{"formula": "amorphous In-Ga-Zn oxide (In:Ga:Zn = 2:1:2)", "case": "In atom (bonded to 6 O at 2.09 to 2.52 Å), defect-free, quenched sample 4", "xc": "r2SCAN", "remark": "such values missed their lab check, which had only other elements; a learned potential made the glass", "¹¹⁵In NQCC (C_Q) [MHz]": 337, "EFG tensor asymmetry": 0.74}
{"formula": "amorphous phase of In-Ga-Zn-O with 3:1:2 cation stoichiometry", "case": "In atom (bonded to 6 O at 2.08 to 2.36 Å), defect-free, melt-quenched sample 6", "xc": "HSE06 on r²SCAN geometries", "remark": "such values missed their lab check, which had only other elements; a learned potential made the glass", "¹¹⁵In NQCC (C_Q) [MHz]": 214}
{"formula": "Si(100)-(2×1), with one F on each dimer atom", "case": "etch step (*Si)2(*SiF)SiF + NH3(g) → (*Si)2(*SiF)Si(NH2) + HF(g) (NH3 replacing F), 1.18 nm² cell", "xc": "HSE06-D3(BJ)//r²SCAN+rVV10", "remark": "r2SCAN+rVV10 missed its lab check on barriers", "reaction barrier measured from the adsorbed initial state [eV]": 0.69, "transition-state energy relative to the separated reactants [eV]": 0.16, "reverse activation barrier measured from an intermediate state [eV]": 0.49, "effective barrier (largest energy rise from an earlier to a later state along the pathway, including desorption) [eV]": 0.98}
{"formula": "single gas-phase pair of neutral Hf and Ir atoms", "case": "classical trajectories on the repulsive branch of the lowest potential curve found, at the stated c.m. energy", "xc": "scalar-relativistic r²SCAN", "remark": "not checked against measurements", "diffusion cross section at 100 eV [Å²]": 5.01, "diffusion cross section at 300 eV [Å²]": 3.47, "diffusion cross section at 1000 eV [Å²]": 2.13, "diffusion cross section at 3000 eV [Å²]": 1.27}
{"formula": "fluorinated (-111) face of monoclinic-phase HfO2 carrying 18.3 fluorine atoms per square nanometer", "case": "O atom (bonded to H and C; donating an H bond to F, donating an H bond to O) of intact adsorbed hexafluoroacetylacetone (enol), adsorption density 0.76 nm⁻²", "xc": "HSE06 ΔSCF on r²SCAN+rVV10 geometries", "remark": "its lab check passed, but had no case like this; the surface is metastable, as it has a lower form; a bond of the surface opens", "O 1s binding energy (referenced to the vacuum level of the adsorbate-free surface, calibrated to one measured line) [eV]": 540.58, "O 1s chemical shift referenced to the substrate's own O 1s line [eV]": 2.63}
{"formula": "dissociative electron attachment to gas-phase InCl2Br yielding Cl⁻ and InClBr", "xc": "B2GP-PLYP-D3(BJ)//ωB97X-D3(BJ)", "remark": "not checked against measurements", "Eth (thermochemical, 0 K) [eV]": 0.06}
{"formula": "bilayer-stepped 4H-SiC(000-1), otherwise H-saturated", "case": "reaction CH3Cl(g) → CH3* + Cl* (dissociative adsorption; CH3 goes to the C atom and Cl to the Si atom) at an atom of a step's edge and a top atom bonded to it (bare Si and bare C), surface cell area 2.62 nm²", "xc": "r²SCAN+rVV10", "remark": "not checked against measurements", "adsorption energy before reaction, E(adsorbed) − E(separated) [eV]": -0.59, "energy change on going from the separated reactants to the product [eV]": -4.08}
{"formula": "cyclo-[CH2CH2CH2CH2CH2] on Si-terminated TaSi2(10-12)", "xc": "detailed balance with unit sticking on r²SCAN+rVV10//rev-vdW-DF2", "remark": "the same calculation in rev-vdW-DF2 missed its lab check on binding energies", "log10 of the rate constant for desorption in s⁻¹ at 200 °C": 11.4, "log10 of the rate constant for desorption in s⁻¹ at 300 °C": 12.0, "log10 of the rate constant for desorption in s⁻¹ at 400 °C": 12.4}
{"formula": "tetragonal (P42/nmc) HfO2 with Gd on 12.5% of the cation sites and Nb on 12.5% of the cation sites", "case": "stress-free, one quasi-random Hf24Gd4Nb4O64 cell", "xc": "LDA", "remark": "not checked against measurements", "smallest of the three pseudocubic lattice parameters [Å]": 5.049, "intermediate pseudocubic lattice parameter [Å]": 5.064, "largest of the three pseudocubic cell lengths [Å]": 5.112}
{"formula": "amorphous In-Ga oxide (In:Ga = 3:1)", "case": "O atom (bonded to 2 In and 1 Ga at 1.85 to 2.25 Å), defect-free, quenched sample 3", "xc": "LAK on r²SCAN geometries", "remark": "such values missed their lab check; a learned potential made the glass; the sign means little, as η is near 1", "C_Q (e²qQ/h) of ¹⁷O [MHz]": -3.08}
{"formula": "amorphous In-Ga-Zn oxide (In:Ga:Zn = 5:1:6)", "case": "O atom (bonded to 4 In; 3.71 Å from the defect) at an O vacancy holding one H (charge -1; as H on metal; the missing O was bonded to 1 In, 1 Ga and 1 Zn; nearest metals In at 1.7 Å, In at 2.0 Å, In at 2.3 Å, Zn at 2.3 Å and Zn at 3.7 Å)", "xc": "r2SCAN", "remark": "such values missed their lab check; a learned potential made the glass; the structure isn't a minimum in HSE06; metals trap two of the electrons, and in HSE06 such forms are almost never as stable as charge +1", "C_Q (e²qQ/h) of ¹⁷O [MHz]": -2.47, "EFG tensor asymmetry": 0.30}
{"formula": "N at a subsurface interstitial site of the Ni/Si-terminated NiSi(111) surface", "case": "axes b < a < c, the most weakly bound atom of an adsorbed layer of 5.2 N atoms/nm² (4 per cell), with the others left on the surface, most stable site 2.15 to 4.3 Å deep", "xc": "rev-vdW-DF2", "remark": "the layer reconstructs the surface, and other reconstructions may be lower", "lowest of the three N normal-mode frequencies in a rigid host [cm⁻¹]": 323, "ν_mid(N) (middle of 3 modes, fixed host) [cm⁻¹]": 490, "ν_max(N) (highest of 3 modes, fixed host) [cm⁻¹]": 716}
{"formula": "alpha-quartz O2Si", "sg": "P3_221, #154", "case": "C–Li defect pair (C_Si–Li_i), charge -1, C1 symmetry, local vibrational mode: the 2nd highest of 3, an asymmetric O-C-O stretch, in a phonon gap", "xc": "r2SCAN", "remark": "its lab check passed, but had no case like this", "Δω_harm (¹²C→¹³C at defect C) [cm⁻¹]": -18.5}
{"formula": "the gas-phase reaction Se(OEt)2 + NH3 → Se(NH2)(OEt) + EtOH", "xc": "ωB97M-V//PBE0-D3(BJ)", "remark": "not checked against measurements; the barrier from the reactants' complex may be much higher", "ΔH^‡ at 298 K for one step, referenced to isolated reactants [kJ mol⁻¹]": 137.5, "Gibbs free energy of activation at 298 K and 1 bar (one step, relative to separated reactants) [kJ mol⁻¹]": 184, "Gibbs free energy of activation at 500 K and 1 bar (one step, relative to separated reactants) [kJ mol⁻¹]": 216, "Gibbs free energy of activation at 700 K and 1 bar (one step, relative to separated reactants) [kJ mol⁻¹]": 247}
{"formula": "gaseous tetraisopropoxotitanium (Ti(OiPr)4)", "case": "C atom (bonded to H, O and 2 C; one of 4 alike), molecule in vacuo", "xc": "r²SCAN ΔSCF on r²SCAN+rVV10 geometries", "EB(C 1s) (E_vac = 0, calibrated to one experimental line) [eV]": 291.73, "C 1s CLS relative to C coordinated to 4 H in an isolated CH4 molecule [eV]": 0.89, "initial-state contribution to the C 1s core-level shift relative to C bonded to 4 H in gas-phase CH4 [eV]": 2.01, "core-hole screening part of the C 1s CLS relative to C coordinated to 4 H in an isolated CH4 molecule [eV]": -1.12}
{"formula": "bare Mo(110) versus amorphous SiO2 with 4.1 OH per nm²", "case": "initial uptake of MoCl5 after the inhibitor pyridine (100 Pa; a full layer wherever it stays), precursor at 10 Pa", "xc": "transition-state theory on optB88-vdW//r²SCAN+rVV10 (no better than guessing on published processes)", "remark": "r2SCAN+rVV10 missed its lab check on sticking probabilities; first steps on ideal surfaces, not a film's selectivity; one patch of a glass that a learned potential made; the slab has a lower form; this approach missed its lab check on selectivity; uptake on Mo(110) may be too high; uptake on SiO2 may be too low", "log10 of the uptake rate ratio of Mo(110) to SiO2 at 250 °C": 0.0}